First-principles data

HISS run on Na₇Ag₅Sb₄O₁₆ (No. 3) (remark: doubtful: it includes the strain energy of another functional's geometry) finished: energy of mixing from Ag3SbO4 and Na3SbO4 in the P4122 structure = -12.16 meV/atom